DFT results

crystal & system & method & remark & s-channel spin population in the atom's projector augmented-wave sphere [electrons] & on-site p spin magnetisation within the PAW radius [electrons] & atomic d spin population ρ$_d$ within the PAW radius [electrons] \\
\hline
non-crystalline In-Ga oxide of metal composition In:Ga = 1:1 & Ga atom (neighbours O at 1.83, 1.84 and 1.87 Å; H at 1.98 Å; nearest metal Ga at 2.92 Å; 1.98 Å from the defect) with the most spin in its sphere at an O vacancy holding two H (charge +1; as H2; the missing O was bonded to 3 Ga; nearest metals Ga at 1.8 Å, Ga at 2.2 Å, Ga at 2.3 Å, Ga at 3.3 Å and In at 3.4 Å) & LAK on r2SCAN geometries & a learned potential made the glass; it may ionize in a larger cell; this form is never the stable one in HSE06 & 0.067 & 0.076 & 0.009 \\
non-crystalline Ga-Zn oxide of metal composition Ga:Zn = 1:5 & Zn atom (neighbours O at 1.94, 2.01, 2.05 and 2.11 Å; H at 1.73 Å; nearest metal Zn at 2.84 Å; 1.73 Å from the defect) at interstitial H (charge 0; as H on metal; nearest metals Zn at 1.7 Å, Zn at 1.8 Å, Zn at 3.0 Å, Zn at 3.2 Å and Zn at 3.3 Å) & r²SCAN & a learned potential made the glass; this form is never the stable one in HSE06 & -0.006 & 0.002 & 0.081 \\
non-crystalline Ga$_2$O$_3$ & Ga atom (neighbours O at 1.78, 1.88, 1.91 and 1.94 Å; nearest metal Ga at 2.79 Å; 1.91 Å from the defect) at an O vacancy (charge +1; the missing O was bonded to 3 Ga; nearest metals Ga at 1.8 Å, Ga at 1.8 Å, Ga at 1.9 Å, Ga at 3.4 Å and Ga at 3.5 Å) & LAK on r2SCAN geometries & a learned potential made the glass; this form is never the stable one in HSE06 & 0.000 & 0.003 & 0.008 \\
amorphous In-Zn oxide (In:Zn = 1:2) & In atom (neighbours O at 2.08, 2.09, 2.17, 2.23 and 2.28 Å; nearest metal Zn at 3.08 Å; 2.8 Å from the defect) at interstitial H (charge 0; as H on metal; nearest metals Zn at 1.7 Å, Zn at 1.8 Å, In at 2.8 Å, Zn at 2.9 Å and Zn at 3.3 Å) & LAK on r2SCAN geometries & a learned potential made the glass; the structure isn't a minimum in HSE06; this form is never the stable one in HSE06 & -0.002 & -0.003 & -0.001 \\